Within r2SCAN, Sc2Mo3O12 (space group Ia-3d) is found to have a depth of the hole polaron level of 2.06 eV and a self-trapping energy E_ST of a hole of 0.70 eV.
Ba3Hf2O7 (space group I4/mmm) was studied in r2SCAN, where its depth of the hole polaron level equals 1.46 eV, its self-trapping energy E_ST of a hole equals 0.48 eV and its O-centered hole polaron level depth equals 1.46 eV.
K5LiIn2NHS5 (space group P-1) was studied in r²SCAN+rVV10, where its depth of the hole polaron level equals 1.63 eV and its self-trapping energy E_ST of a hole equals 0.74 eV.
ordered Ge0.6875Si0.3125O2 (space group P-4) was studied in r2SCAN, where its depth of the hole polaron level equals 2.44 eV and its self-trapping energy E_ST of a hole equals 0.98 eV.
Cs2GeCl4 (space group Fmm2) was studied in r²SCAN+rVV10, where its depth of the hole polaron level equals 1.14 eV and its self-trapping energy E_ST of a hole equals 0.04 eV.
Within r²SCAN+rVV10, Bi(HSeO3)(SeO3) (space group Cc) is found to have a depth of the hole polaron level of 1.74 eV and a self-trapping energy E_ST of a hole of 0.57 eV.
Cs8(N3)7(OH) (space group Pmm2) was studied in r2SCAN, where its depth of the hole polaron level equals 2.40 eV and its self-trapping energy E_ST of a hole equals 1.22 eV.
Dy(IO3)3 (space group P2_1/c) was studied in r2SCAN, where its depth of the hole polaron level equals 2.10 eV and its self-trapping energy E_ST of a hole equals 0.72 eV.